freestanding Hf₀.₅Zr₀.₅O₂ membrane with (001) faces and 6 cation layers, derived from the polar oIII polymorph (Pca2_1), each surface takes up 2 NH₃ per 26 Å² cell, polar direction c, Hf and Zr ordered in alternate layers, face polarities refer to the film as cut by PBEsol on r2SCAN+rVV10 geometries (remark: not checked against measurements; the film left that phase as it relaxed, and what it became depends on the search; rough, as the bare film leaves this phase) => adsorption energy per NH₃ relative to the bare film (negative if favorable) -0.922 eV
a free-standing (011) film of 8 cation layers cut from polar orthorhombic (Pca21) HfO2, polar axis c, with 1 × (O replaced by N on the positive face and H⁺ added on the negative face) per 37 Å² cell by r2SCAN on r2SCAN+rVV10 geometries (remark: not checked against measurements; rough, as the bare film leaves this phase) => E(modified film + released H₂O) − E(bare film + consumed NH₃), per pair of charges added to the faces 2.171 eV
freestanding ZrO₂ membrane with (001) faces and 6 cation layers, derived from the polar oIII polymorph (Pca2_1), polar c axis, 1 HCl adsorbed on each surface per 27 Å² cell, surfaces labeled by the as-cut polarization by LDA on r2SCAN+rVV10 geometries (remark: not checked against measurements; the film left that phase as it relaxed, and what it became depends on the search; rough, as the bare film leaves this phase) => adsorption energy per HCl relative to the bare film (negative if favorable) -2.113 eV